Simulation summary

crystal, case, theory, partial charge on Cu from IAO population analysis [e], mean intrinsic atomic orbital charge per acetate ligand [e]
aqueous species Cu(C2H3O2)3²⁻, "distorted T-shaped, singlet, ligand bound by 3 carboxyl O; ligand, in any protonation state: acetate", ωB97M-V/SMD//B3LYP-D4 with no outer waters, 0.67, -0.89